Calculated properties

| Compound | Symmetry | System | Functional | Remark | Electron band mass [m_e] |
|---|---|---|---|---|---|
| WSeTe | P63mc | +2% uniaxial strain along [11-20], other dimensions held | TASK | doubtful | 0.47 |
| W4Se5Te3 | Cm | uniaxial strain ε = -0.75% along [001] | PBE+D3(BJ) | doubtful: the k-points may have missed a band edge, or a crossing of bands | 0.44 |